compound	space group	method	remark	result	experimental value
BiFeO3	P213	r²SCAN+U	-	G-modulus 46 GPa; modulus of elasticity in tension 120 GPa	-
tetragonal NiCoMn₂Se₄	I4̄, no. 82	DFT (r2SCAN)	-	net magnetic moment μ 0.62 μ_B/atom	-
low-temperature phase MnBi	P6₃/mmc, no. 194	r²SCAN+rVV10	-	D_calc 9.22 g cm⁻³; decomposition energy ΔE_d (compound minus competing phases) -50 meV atom⁻¹; cohesive energy per atom 3.05 eV/atom; density of states at the Fermi level 0.39 per eV per atom	density 9040 kg/m³ (NiAs type)
orthorhombic Ce₂Mg₃Co₂	Cmmm, no. 65	DFT (r2SCAN)	-	D_calc 5.33 g cm⁻³; decomposition energy ΔE_d (compound minus competing phases) 50 meV atom⁻¹; cohesive energy per atom 3.29 eV/atom; density of states at the Fermi level 0.54 per eV per atom	-
orthorhombic MnClF	Pmn2₁, no. 31	a study of an altermagnet's splitting in HSE06 (with r²SCAN+U+rVV10's k-mesh correction)	from a coarse k-mesh	mean altermagnetic spin-splitting energy calculated with the HSE06 hybrid functional 0.057 eV	-
PrRu2B2	Fddd	DFT (PBE)	-	average volume per atom 15.1 Å³ per atom	-
cubic Cs₂YInBr₆	Fm3̄m, no. 225	r²SCAN+rVV10	-	formation enthalpy -1.83 eV/atom	-
Np2Ni2Sn	P4/mbm	DFT (r2SCAN)	-	net magnetic moment μ 0.00 μ_B/atom	-
tetragonal TlMn₂F₆	I4̄m2, no. 119	r²SCAN+U	-	average volume per atom 14.9 Å³ per atom	-
orthorhombic Li₂MnSnSe₄	Pmn2₁, no. 31	r²SCAN+rVV10	-	formation enthalpy -0.95 eV/atom	-
hexagonal Ca₃CrN₃H	P6₃/m, no. 176	DFT (PBE)	-	average volume per atom 14.3 Å³ per atom	-
orthorhombic LaTeI	Pnma, no. 62	r²SCAN+D4	-	theoretical VBM–CBM gap 1.85 eV	-
LaPd2Ga3	P6/mmm	DFT (r2SCAN)	-	formation enthalpy -0.80 eV/atom	-
La2OS2	P21/c	an optimally tuned hybrid with spin-orbit coupling	-	theoretical VBM–CBM gap 3.82 eV	-
Lu2SbO3Br3	C2/m	r²SCAN+D4	-	theoretical VBM–CBM gap 2.52 eV	-
cubic EuMgRuH₆	F4̄3m, no. 216	DFT (r2SCAN)	-	average volume per atom 9.8 Å³ per atom	-